r²SCAN gives monoclinic NiPdSi2 (nickel palladium silicide) (P2_1/m) a B0 of 172 GPa.